Simulation summary

[r²SCAN] Hf3Nb2Al3N (P63/mcm): formation energy per atom = -0.78 eV per atom
[r2SCAN+rVV10] Cr(110)/Al2O3(0001) (corundum type): interfacial distance = 2.06 angstrom
[r2SCAN+rVV10] Ca(110)/Hf(10-11) junction: work of separation per unit area = 1.82 J m-2, minimum interfacial distance = 3.16 angstrom, contact potential difference Φ(Ca) − Φ(Hf) = -1.10 eV
[r²SCAN] DyRu2SiC (Cmcm) (remark: 4f moments left out): net spin moment = 0.00 μB/atom
[r2SCAN+rVV10] Pt(111)/Li2O(111) junction (remark: this method failed a lab check: work of separation): work of separation per unit area = 0.842 J m-2
[r2SCAN+rVV10] HoRh(100)/BAs(100) junction, coincidence cell 2: minimum interfacial distance = 2.03 angstrom, interface dipole (ID) = -0.812 eV
[r2SCAN+rVV10] In(110)/GaSb(100) junction, coincidence cell 4: minimum interfacial distance = 2.65 angstrom
[r2SCAN+rVV10] AgBr(100)/tetragonal PbTiO3(100) junction: work of separation per unit area = 0.911 J m-2, minimum interfacial distance = 2.72 angstrom, interface dipole (ID) = 0.591 eV
[r2SCAN+rVV10 with HSE06 band edges] SrF2(110) on top of K2S3(100), coincidence cell 2: valence band step from K2S3 to SrF2 = -4.29 eV, conduction band step from K2S3 to SrF2 = 2.41 eV
[r²SCAN] AlNa2Si3ON5 (No. 4): cell volume per atom = 10.8 Å^3/atom
[r2SCAN+rVV10 with HSE06 band edges] MgF2(100) on top of MgSe2(100): valence band step from MgSe2 to MgF2 = -5.78 eV, conduction band step from MgSe2 to MgF2 = 1.19 eV
[r²SCAN] Cr4Mn3Zn2GeSe3S5 (No. 157): cell volume per atom = 17.6 Å^3/atom
[a dielectric-dependent hybrid with spin–orbit coupling] β-Ga2O3/β-In0.5Al1.5O3 heterostructure grown on β-Ga2O3(010) (remark: this method failed a lab check: barrier for holes): valence band step from β-In0.5Al1.5O3 to β-Ga2O3 = 0.225 eV
[r2SCAN+rVV10] Fm-3m NaBr(110) on F-43m TiNiSn(110), fit 2: work of separation per unit area = 1.11 J m-2, minimum interfacial distance = 2.54 angstrom, interface dipole (ID) = -1.88 eV
[r2SCAN+rVV10 with HSE06 band edges] CaF2(110) on top of In6S7(101): valence band step from In6S7 to CaF2 = -4.97 eV, conduction band step from In6S7 to CaF2 = 3.82 eV
[r2SCAN+rVV10 with HSE06 band edges] cubic ZnS(110) on top of CuGaS2(110): valence band step from CuGaS2 to ZnS = -0.915 eV, conduction band step from CuGaS2 to ZnS = 0.306 eV
[r2SCAN+rVV10 with HSE06 band edges] K2Te(110) on top of P(010): valence band step from P to K2Te = -0.694 eV, conduction band step from P to K2Te = 1.69 eV
[r2SCAN+rVV10] WN(10-10)/Li2Te(110) junction, coincidence cell 3 (remark: this method failed a lab check: work of separation): work of separation per unit area = 0.437 J m-2
[r²SCAN] ZnIrY (No. 189), (11-21) facet: surface energy σ = 1.28 J m-2
[r2SCAN+rVV10] Pd3Sn(110)/Ca3AsN(100) junction (remark: this method failed a lab check: work of separation): work of separation per unit area = 2.35 J m-2
[r2SCAN+rVV10 with HSE06 band edges] NaCl(110) on top of La2Hf2O7(110): valence band step from La2Hf2O7 to NaCl = -0.556 eV, conduction band step from La2Hf2O7 to NaCl = 0.225 eV
[r2SCAN+rVV10] InP(110)/CuInSe2(110) junction: work of separation per unit area = 1.39 J m-2, minimum interfacial distance = 2.22 angstrom, interface dipole (ID) = -0.166 eV
[r2SCAN+rVV10] Ba3SnO(111)/V2AlC(0001) junction: work of separation per unit area = 2.29 J m-2, minimum interfacial distance = 2.88 angstrom, contact potential difference Φ(Ba3SnO) − Φ(V2AlC) = -2.31 eV
[HSE06 with spin-orbit coupling where it matters, over all directions] Ga2HgO4 (No. 227): electron effective mass m* = 0.22 mₑ
[r²SCAN] HfTaC (P3m1): D_calc = 13.79 g/cm3, signed distance to the hull of all other phases (positive above) = 78 meV/atom, E_coh per atom = 7.99 eV per atom, D(E_F) = 0.77 per eV per atom
[r2SCAN+rVV10] Mg2Si(110)/PbTe(100) junction: work of separation per unit area = 0.737 J m-2, minimum interfacial distance = 2.61 angstrom, interface dipole (ID) = -0.0224 eV
[r2SCAN+rVV10] TiC(100)/BaSnO3(110) junction, coincidence cell 3 (remark: this method failed a lab check: work of separation): work of separation per unit area = 1.15 J m-2
[r2SCAN+rVV10] Al2Si8C9O (Pmc21): shear modulus of elasticity = 171 GPa, Young's modulus of elasticity = 407 GPa
[r2SCAN+rVV10] Ir(110)/DyH2(110) junction, coincidence cell 3: work of separation per unit area = 4.19 J m-2, minimum interfacial distance = 1.68 angstrom, contact potential difference Φ(Ir) − Φ(DyH2) = 3.53 eV
[r2SCAN+rVV10] F-43m AlAs(110) on Fm-3m Li2S(110): work of separation per unit area = 1.39 J m-2, minimum interfacial distance = 2.38 angstrom, interface dipole (ID) = 1.65 eV
[r2SCAN+rVV10 with HSE06 band edges] Pt(110) on SrTiO3(110), coincidence cell 2 (remark: this method failed a lab check: a barrier's change between two metals on one substrate): φ_Bn = 0.868 eV, φ_Bp = 2.47 eV; vs measured: Pt on SrTiO3: Schottky barrier for electrons 0.6 eV (n-type, in air)
[r2SCAN+rVV10 with HSE06 band edges] LiF(100) on top of SiB3(110), coincidence cell 2: valence band step from SiB3 to LiF = -5.70 eV, conduction band step from SiB3 to LiF = 3.96 eV